First-principles data

crystal & symmetry & system & theory & remark & result \\
\hline
amorphous SiO2 with 4.1 OH per nm² & - & band of the Si-O stretch of OH bonded to Si (mixed with the motion of the slab's own bonds; the lower in wavenumber of 2 such; 4 modes per cell) at the reacting site before the step O-H* + SiMe3(NMe2) → O-SiMe2(NMe2)* + CH4, 1.5 nm² cell & GGA-PBEsol & one small patch, and a learned potential made the glass & avg. bond length (stretching bonds) 1.632 angstrom \\
orthorhombic Hf1 O2 & Pca2$_1$, no. 29 & silicon–scandium complex (Si$_\text{Hf}$–Sc$_\text{Hf}$), charge 0, spin 1/2, about C1 symmetry & HSE06 & a lower, rearranged state exists; the electron may be partly the host's own & spin population summed over all Hf atoms -0.01 electrons; spin population summed over all O atoms 1.02 electrons; spin population summed over all Sc atoms 0.00 electrons; spin population summed over all Si atoms -0.01 electrons \\